DFT results

Within PBEsol + spin-orbit coupling, HfVSi in P4/nmm is found to have a phonon energy below which half of the resistivity at 77 K lies of 16 meV.
Y2Zn17 in R-3m was studied in r2SCAN meta-GGA, where its mean on site force constant (Y) equals 98 N/m and its mean on site force constant (Zn) equals 88 N/m.
ordered Mg0.75Hg0.25S in Pmn21 was studied in r2SCAN meta-GGA, where its largest longitudinal e equals 0.50 C/m², its largest longitudinal d equals 9.9 pC/N, its largest shear d equals 14.7 pC/N, its size of hydrostatic d equals 0.3 pC/N, its largest longitudinal g equals 116 mV m/N and its largest thickness coupling k2 equals 3.4 %.
Within r2SCAN+rVV10, AlLaBa2Te5 in Cmc21 is found to have a mean phonon frequency (Ba) of 79 cm-1, a mean phonon frequency (La) of 103 cm-1, a mean phonon frequency (Al) of 257 cm-1 and a mean phonon frequency (Te) of 91 cm-1.